Calculations on Ge3Hf2Si (No. 5) with PET-OMAD-S (machine-learned potential) yield a lowest optical phonon frequency at Γ (imaginary shown as negative) of 94.92 cm-1.
With LDA, we obtain for Mg3Se2Te (No. 156) an electron band mass of 0.19 m_0.